Crystal & Symmetry & Theory & AFQMC correction to the cohesive energy [eV per atom] \\
\hline
Mg3InN3 & R3m & AFQMC on cohesion (against r2SCAN) & 0.01 \\
CuAl3As2Se2 & #115 & AFQMC on cohesion (against r2SCAN) & 0.04 \\
Mg2ZnO3 & #164 & AFQMC on cohesion (against r2SCAN) & -0.07 \\
BaHg2(AsO4)2 & #12 & AFQMC on cohesion (against r2SCAN) & 0.01 \\
ZrSiO4 & I41/amd & AFQMC on cohesion (against r2SCAN) & 0.08 \\
Li4Hg2O3 & #12 & AFQMC on cohesion (against r2SCAN) & 0.01 \\
YNbO4 & #141 & AFQMC on cohesion (against r2SCAN) & 0.08 \\
HgMoSe2 & #187 & AFQMC on cohesion (against r2SCAN+rVV10) & 0.17 \\
Ag2MgSnS4 & #111 & AFQMC on cohesion (against r2SCAN) & 0.05 \\
LiBiSe2 & P3m1 & AFQMC on cohesion (against r2SCAN+rVV10) & -0.02 \\
α-cristobalite GeO2 & - & AFQMC on cohesion (against r2SCAN) & 0.04 \\
ZnSnN2 & Pmc21 & AFQMC on cohesion (against r2SCAN) & 0.08 \\
Be2SiO4 & I-42d & AFQMC on cohesion (against r2SCAN) & -0.04 \\
AgIn(SeO4)2 & #12 & AFQMC on cohesion (against r2SCAN) & 0.00 \\
Al3BC3 & #194 & AFQMC on cohesion (against r2SCAN) & -0.14 \\
NaAsN2 & #122 & AFQMC on cohesion (against r2SCAN) & 0.10 \\
rhombohedral AgBiSe2 & - & AFQMC on cohesion (against r2SCAN+rVV10) & -0.13 \\
Al2MoO6 & #162 & AFQMC on cohesion (against r2SCAN) & -0.06 \\
Pb3Ti2O7 & I4/mmm & AFQMC on cohesion (against r2SCAN) & -0.04 \\